First-principles data

At the r²SCAN level, Y4PdAg2Al in R-3m shows a spectral extent of optical hyperbolicity of 0.00 eV and an average imaginary part of the interband relative permittivity (800–2500 nm) of 31. According to r2SCAN+rVV10 shifted to the HSE06 gap, C₅H₁₀N₂O₅ in C2/c has a n at 589 nm along the indicatrix axis 25° from the crystallographic c axis of 1.46, a refractive index for 589 nm light polarised at an angle of 24° to the a-axis of 1.64 and a b-axis refractive index at 589 nm of 1.68. At the r²SCAN level, AlCu₃Ca₄ in Pmm2 shows a ħω_p of 3.95 eV, a √⟨v_F²⟩ of 4.87 ×10⁵ m/s, a bulk resistivity × electron mean free path of 16.8 ×10⁻¹⁶ Ω m², a minimum plasma frequency of 2.98 eV, a highest plasma frequency ωp in any direction of 4.74 eV and a resistivity × MFP along the best axis of 12.0 ×10⁻¹⁶ Ω m². According to r²SCAN, UCrSe₃ in Pnma has a shear elastic modulus of 32.6 GPa, a tensile modulus of 85.0 GPa, a Poisson's coefficient ν of 0.30, a calculated density of 7.70 g/cc, a K of 69.6 GPa and a universal anisotropy index A^U of 0.39. At the r²SCAN level, Cu₃Ba₂LiSb₄ in P4̄m2 shows a Vzz(Li) of -0.01 ×10²¹ V/m², a Vzz(Ba) of 4.51 ×10²¹ V/m², a Ba quadrupolar asymmetry parameter ηQ of 0.06, a magnitude of the Ba quadrupole coupling constant of 25.7 MHz and a highest ν_NQR(Ba) of 12.9 MHz. At the r2SCAN+rVV10 level, NiH₆I₂ in C2/m shows a V/N of 18.2 Å³/atom. According to r2SCAN+U, hexagonal potassium hexafluorochromate(IV) has a V/N of 14.4 Å³/atom. At the r2SCAN+rVV10 level, the 121Sb nuclear gamma resonance (NGR) spectrum of AuCeSb₂ in P4/nmm shows a mean isomer shift δ with respect to InSb of -0.43 mm/s. At the r2SCAN+rVV10 shifted to the HSE06 gap level, KLiHfCl6 in P-31c shows a static refractive index n(0) of 1.71, an optical permittivity ε_opt of 2.93, an index of refraction at 589 nm of 1.74, a long-wavelength Δn of 0.004, an optical anisotropy Δn (589 nm) of 0.005 and an Abbe number of 35. At the r²SCAN level, Mn2CoGe in P4/mmm shows a Mn–Co nearest-neighbor distance of 2.60 angstrom and a Mn–Ge nearest-neighbor distance of 2.60 angstrom. According to r²SCAN, Zn₂Ni₉Sb in P4/mmm has a n(Sb 5p) per atom summed over filled states of 3.5 and a DOS-weighted average of E − EF over occupied Sb 5p states of -5.36 eV. According to r²SCAN, PtCdSbO₆ in P3̄1c has a Pt spin moment magnitude (with SOC) of 0.20 μB and a spin contribution to the total magnetic moment with SOC of 0.73 μB per formula unit. According to r2SCAN+U, SrCo(CO3)2 in P-1 has an average partial charge on strontium by Bader partitioning of 1.71 e, an average partial charge on cobalt by Bader partitioning of 1.51 e, an average partial charge on carbon by Bader partitioning of 2.36 e and an average partial charge on oxygen by Bader partitioning of -1.32 e. According to r2SCAN+U+rVV10, TlRhVCl6 in P312 has an electron band mass of 2.40 m_0. According to r²SCAN, MnCrNbTa in P4mm has a 400–700 nm absorption cross section per volume of a sphere in water in the small-particle limit of 7.7 μm²/μm³ and a 700–1350 nm absorption cross section per volume of a sphere in water in the small-particle limit of 4.6 μm²/μm³. According to r²SCAN, Sn₄ZnPt₁₅ in P4/mmm has a n(Sn 5p) per atom summed over filled states of 2.5 and a DOS-weighted average of E − EF over occupied Sn 5p states of -5.32 eV.